DFT results

Compound; Space group; System; Method; Remark; Result; experimental value
As3 Ga3 In1 P1; R3m; (11-20) face, 8.1 Å slab; r²SCAN; -; electron affinity 3.87 eV; -
C3 Nb1 Si1 W1; P3m1; -; r2SCAN-L; -; density of states within about 0.4 eV of the Fermi level 0.413 states/eV per atom; -
ScZrSnC; P-3m1; neutral Sn vacancy, 32-atom cell; SOGGA; -; density of states within about 0.4 eV of the Fermi level 0.429 states/eV per atom; -
Al1 In1 P1 Sb1; P21/m; neutral phosphorus-on-antimony antisite, calculated in a cell of 32 atoms; HSE; -; density of states within about 0.4 eV of the Fermi level 0.200 states/eV per atom; -
Mg2 O4 Si1; P-3m1; silicon-site chromium, 1 out of 6; HSE; -; "computed widest gap near the Fermi level 4.054 eV; computed gap between filled and empty levels 4.054 eV; net spin moment of the cell 2 μB; largest spin moment on one atom 1.658 μB"; undoped Mg2 O4 Si1 (forsterite, Pnma): band gap 7.8 eV
Sc3Pt7Si4; P-1; Zr substituting for Sc (16-fold site), 1 in 6; GGA-PBEsol; -; substitution energy 0.34 eV; -
HfRuFeGa; F-43m; -; r²SCAN; -; "density of states within about 0.2 eV of the Fermi level 0.985 states/eV per atom; mean Fermi velocity 1.912 10⁵ m/s; spin polarisation near the Fermi level -90.60 %; largest spin moment on one atom 1.364 μB"; -
B6 Nb2 Sc1; P-31m; neutral vacant boron site, calculated in a cell of 54 atoms; r²SCAN; -; density of states within about 0.4 eV of the Fermi level 0.185 states/eV per atom; -
Co1 Ru1 Sc6; I4/mmm; (100) face, 4.4 Å slab; r²SCAN; doubtful; work function 3.29 eV; -
YAlCO; P63mc; (11-20) surface, 8.6 Å film; MACE-MPA-0 (machine-learned potential); -; surface energy 1.55 J/m2; -
Ag1 Se2 Y1; P-421m; -; HSE; -; energy of formation -1.45 eV/atom; -
ilmenite-type CuVO3; R-3; -; r²SCAN; -; "computed widest gap near the Fermi level 0.708 eV; computed gap between filled and empty levels 0.708 eV"; -
Ag2 Mg4 Pd1; R-3m; silver-site platinum, 1 out of 8; r²SCAN; -; density of states within about 0.4 eV of the Fermi level 0.319 states/eV per atom; -
Cl6 Li1 Rb1 Sn1; P312; -; HSE; -; "lattice constant a 6.587 Å; lattice constant c 7.354 Å; density 2.547 g/cm³; mean distance to the nearest neighbour 2.561 Å; shortest distance between two atoms 2.448 Å"; -
Al1 As4 In5 N2; P3m1; neutral vacant nitrogen site (4-fold site), calculated in a cell of 36 atoms; r2SCAN+rVV10; -; density of states within about 0.4 eV of the Fermi level 0.152 states/eV per atom; -
BaMg2AuZn; I4mm; (100) surface, 9.0 Å film; PBEsol+D3(BJ); -; density of states within about 0.2 eV of the Fermi level 0.609 states/eV per atom; -
Hg3STe2; Imm2; (100) surface, 8.9 Å film; r²SCAN; -; ionization energy 5.34 eV; -
Ga1 In1 La2; Fm-3m; (110) face, 13.5 Å slab; HSE; -; work function 3.17 eV; -
Cu6 In1 Sn1; P-6m2; (11-20) face, 8.1 Å slab; GGA-PBEsol; -; surface energy 1.23 J/m2; -
Al7 Cr1; Fm-3m; neutral vacant aluminum site (next to 10 Al and 2 Cr), calculated in a cell of 32 atoms; GGA-PBEsol; -; "density of states within about 0.4 eV of the Fermi level 0.495 states/eV per atom; spin polarisation near the Fermi level 7.09 %; largest spin moment on one atom 2.795 μB"; -
Al1 In2 N3; R3; nitrogen-site carbon (site 2 of 4), 1 out of 24; r²SCAN; -; "computed widest gap near the Fermi level 0.590 eV; computed gap between filled and empty levels 0.000 eV"; -
Fe1 H3 Na1; P63/mmc; (11-20) face, 5.0 Å slab; PBEsol+SOC; -; net moment 0.35 μB/atom; -
Ga3 In5 P6 Sb2; Fmm2; indium-site tin (next to 4 P), 1 out of 10; HSE; -; "computed widest gap near the Fermi level 0.708 eV; computed gap between filled and empty levels 0.000 eV"; -
ZrRuAl; Cmcm; (100) surface, 6.1 Å film; r²SCAN; -; surface energy 2.14 J/m2; -